formula	space group	theory	remark	result
Ga5As4Sb	I-4m2	r2SCAN	-	enthalpy of formation -0.4 eV atom⁻¹
Sn₂HfSe₆	R3̄	vdW-DF-cx	-	density of states within about 0.4 eV of the Fermi energy 0.320 states/eV per atom
Zn₂ZrY	Amm2	BEEF-vdW	doubtful: it includes the strain energy of another functional's geometry	enthalpy of formation -0.2 eV atom⁻¹
Li₂RbCsS₂	P4mm	HSE06	-	compression modulus 21 GPa